Simulation summary

ScYGe₃S (space group Cmcm) was studied in DFT (r2SCAN), where its density ρ equals 5.40 g/cm³, its energy relative to competing phases equals 48 meV atom⁻¹, its cohesive energy (E_coh) equals 4.83 eV per atom and its D(EF) equals 0.40 per eV per atom.
Within DFT (r2SCAN), BaBe2N2 (space group I4/mcm) is found to have a density ρ of 4.53 g/cm³, an energy relative to competing phases of -109 meV atom⁻¹ and a cohesive energy (E_coh) of 4.99 eV per atom.
AlLiO₂ (space group Fd-3m) was studied in DFT (r2SCAN), where its density ρ equals 3.47 g/cm³, its energy relative to competing phases equals 8 meV atom⁻¹ and its cohesive energy (E_coh) equals 5.67 eV per atom. Measurements on AlLiO2 (phase not stated) find a density of 2.55 g/cm³.
SnCsF₃ (space group R3m) was studied in r2SCAN+rVV10, where its density ρ equals 4.69 g/cm³, its energy relative to competing phases equals 68 meV atom⁻¹ and its cohesive energy (E_coh) equals 4.08 eV per atom.
Zn₄CdCl₁₀ (space group C2/m) was studied in r2SCAN+rVV10, where its density ρ equals 3.41 g/cm³, its energy relative to competing phases equals 17 meV atom⁻¹ and its cohesive energy (E_coh) equals 2.82 eV per atom.
Within r2SCAN+rVV10, In₂Rb₂S₅ (space group C2/c) is found to have a density ρ of 3.37 g/cm³ and a cohesive energy (E_coh) of 3.43 eV per atom.
Within r2SCAN+rVV10, orthorhombic LaScO3 (space group Pnma) is found to have a density ρ of 5.83 g/cm³, an energy relative to competing phases of -72 meV atom⁻¹ and a cohesive energy (E_coh) of 7.30 eV per atom. Experiment gives it a density of 5.786 g/cm³ (perovskite, from unit-cell volume).
CeIr2Zn2 (space group I4/mmm) was studied in DFT (r2SCAN), where its density ρ equals 11.80 g/cm³, its energy relative to competing phases equals 109 meV atom⁻¹, its cohesive energy (E_coh) equals 4.73 eV per atom and its D(EF) equals 0.67 per eV per atom.
Ga₂Sr₃O₅Se (space group P4/mmm) was studied in DFT (r2SCAN), where its density ρ equals 5.60 g/cm³, its energy relative to competing phases equals 51 meV atom⁻¹ and its cohesive energy (E_coh) equals 5.03 eV per atom.
chalcopyrite BeCN₂ was studied in DFT (r2SCAN), where its density ρ equals 3.34 g/cm³ and its cohesive energy (E_coh) equals 5.71 eV per atom.
Within r2SCAN+rVV10, Y₂GeI₂ (space group P3m1) is found to have a density ρ of 5.14 g/cm³ and a cohesive energy (E_coh) of 4.50 eV per atom.
Ga2SnO4Cl2 (space group C2/m) was studied in r2SCAN+rVV10, where its density ρ equals 4.61 g/cm³ and its cohesive energy (E_coh) equals 4.40 eV per atom.